Simulation summary

θ-alumina, V$_{Al}$-N$_{O}$ associate by HSE06 (remark: N_O–v_Al(-3) may not be converged; N_O–v_Al can rearrange into a lower defect; v_Al(-3) may not be converged) => binding energy (isolated defects minus complex) for N$_{O}^{0}$ + V$_{Al}^{3-}$ -> (N$_{O}$–V$_{Al}$)$^{3-}$ -0.03 eV
4H-SiC (space group P63mc), S on C's site next to interstitial O by r2SCAN => binding energy (isolated defects minus complex) for S$_{C}^{2+}$ + O$_{i}^{2-}$ -> (S$_{C}$–O$_{i}$)$^{0}$ 2.01 eV
monoclinic HfO2 (space group P21/c), Si on Hf's site next to Y on Hf's site by HSE06 (remark: some electrons of Si_Hf–Y_Hf(-2) may be the host's own) => binding energy (isolated defects minus complex) for Si$_{Hf}^{-}$ + Y$_{Hf}^{-}$ -> (Si$_{Hf}$–Y$_{Hf}$)$^{2-}$ 0.08 eV
beta-silicon nitride (space group P6$_{3}$/m), O$_{i}$-B$_{Si}$ associate by r2SCAN (remark: B_Si–O_i can rearrange into a lower defect) => binding energy (isolated defects minus complex) for B$_{Si}^{-}$ + O$_{i}^{0}$ -> (B$_{Si}$–O$_{i}$)$^{-}$ 0.66 eV